## reaction Ru(chd)* → Ru* + chd* on Ru(0001), chd: 1,3-cyclohexadiene
harmonic transition-state theory on RPBE//rev-vdW-DF2 results
log10(kf/s⁻¹) at 200 °C: -0.1
log10(kf/s⁻¹) at 300 °C: 2.0
log10(kf/s⁻¹) at 400 °C: 3.5
log10 of the reverse rate constant in s⁻¹ at 300 °C, per site at unit coverages: 7.1

## the reaction Mo((CH3)3CN)2Cl2* + Zn(C2H5)* → Mo((CH3)3CN)2Cl* + Zn(C2H5)Cl* on Mo(110)
harmonic transition-state theory on RPBE//rev-vdW-DF2 results
remark: the barrier may be far too high, as the path may not begin at the reactant's lowest pose; only an estimate, as no saddle converged; a reactant or product has no intact minimum
log10 of the forward rate coefficient in s⁻¹ per surface site at 200 °C, for unit coverages of the reactants: -1.6
log10 of the forward rate coefficient in s⁻¹ per surface site at 300 °C, for unit coverages of the reactants: 0.7
log10 of the forward rate coefficient in s⁻¹ per surface site at 400 °C, for unit coverages of the reactants: 2.3

## the reaction IrCl(CO)* → IrCl* + CO* on Ir(111)
harmonic transition-state theory on rev-vdW-DF2 results
remark: this method missed its lab check on barriers
log10(kf/s⁻¹) at 200 °C: 9.0
log10(kf/s⁻¹) at 300 °C: 9.8
log10(kf/s⁻¹) at 400 °C: 10.3
log10 of the reverse rate constant in s⁻¹ at 300 °C, per site at unit coverages: 6.6

## BH3(ads) → BH2(ads) + H(ads) on the Rh(111) surface
harmonic transition-state theory on RPBE//rev-vdW-DF2 results
log10(kf/s⁻¹) at 200 °C: 13.0
log10(kf/s⁻¹) at 300 °C: 13.1
log10(kf/s⁻¹) at 400 °C: 13.1
log10 of the reverse rate constant in s⁻¹ at 300 °C, per site at unit coverages: 10.7
log10 of the reaction probability per gas-surface collision at 300 °C: 0.0

## the reaction SiN(CH3)2* + H* → HN(CH3)2* + Si* on Si-terminated Mo3Si(110)
harmonic transition-state theory on rev-vdW-DF2 results
remark: this method missed its lab check on barriers
log10 of the forward rate coefficient in s⁻¹ per surface site at 200 °C, for unit coverages of the reactants: 1.8
log10 of the forward rate coefficient in s⁻¹ per surface site at 300 °C, for unit coverages of the reactants: 3.9
log10 of the forward rate coefficient in s⁻¹ per surface site at 400 °C, for unit coverages of the reactants: 5.3
log10 of the reverse rate constant in s⁻¹ at 300 °C, per site at unit coverages: 1.8

## Br loss from CH3Br* to give CH3* and Br* on the Si-terminated (210) facet of TiSi (axis convention b < c < a)
harmonic transition-state theory on RPBE//rev-vdW-DF2 results
log10(kf/s⁻¹) at 200 °C: 2.8
log10(kf/s⁻¹) at 300 °C: 4.5
log10(kf/s⁻¹) at 400 °C: 5.7
log10 of the reverse rate constant in s⁻¹ at 300 °C, per site at unit coverages: -2.4
log10 of the reaction probability per gas-surface collision at 300 °C: -9.2

## transformation of surface-bound MoO(NH)Cl into surface-bound MoO(HCl)N on the Mo/N-terminated (001) facet of β-phase Mo2N
harmonic transition-state theory on rev-vdW-DF2 results
remark: this method missed its lab check on barriers
log10(kf/s⁻¹) at 200 °C: -11.7
log10(kf/s⁻¹) at 300 °C: -7.2
log10(kf/s⁻¹) at 400 °C: -4.0
log₁₀ of the backward rate constant kb (s⁻¹) at 300 °C: 8.9

## decomposition CHCHCH* → CHCHC* + H* over Ni-terminated δ-Ni2Si(100), indexed with b < a < c
harmonic transition-state theory on r2SCAN+rVV10//rev-vdW-DF2 results
remark: the same calculation in rev-vdW-DF2 missed its lab check on barriers
log10(kf/s⁻¹) at 200 °C: 7.8
log10(kf/s⁻¹) at 300 °C: 8.8
log10(kf/s⁻¹) at 400 °C: 9.4
log10 of the reverse rate constant in s⁻¹ at 300 °C, per site at unit coverages: 9.2